Simulation summary

Task: estimate the r²SCAN with semicore states result for a Zn atom (bonded to 4 O at 1.96 to 2.07 Å) in amorphous InGaZnO4 quenched at 270 K/ps (quenched sample no. 5, free of defects) (remark: such values missed their lab check; a learned potential made the glass; the sign means little, as η is near 1).
Answer: ⁶⁷Zn NMR quadrupolar coupling parameter C_Q 15.5 MHz